crystal & case & theory & remark & initial-state In 1s core-level binding energy shift relative to the In average in the defect-free film [eV] & defect-induced initial-state shift in the In 1s binding energy of the same atom [eV] \\
\hline
InGaZnO₄ (amorphous) & In atom (bonded to 5 O; 2.90 Å from the defect) at an O vacancy (charge 0; the missing O was bonded to 1 In, 1 Ga and 1 Zn; nearest metals In at 1.8 Å, Zn at 1.9 Å, Ga at 2.3 Å, In at 2.9 Å and In at 3.5 Å) & r²SCAN & not checked against measurements; a learned potential made the glass; with the core hole its sign may differ & 0.33 & -0.07 \\
amorphous In-Ga-Zn-O (In:Ga:Zn = 2:1:1) & In atom (bonded to 7 O; 2.93 Å from the defect) at interstitial H (charge +1; as a hydroxyl; nearest metals Zn at 2.3 Å, In at 2.6 Å, In at 2.7 Å, In at 2.9 Å and In at 2.9 Å) & r²SCAN & not checked against measurements; a learned potential made the glass; without the cell's charged background, about 0.2 eV higher per unit of positive charge; with the core hole its sign may differ & 0.10 & 0.32 \\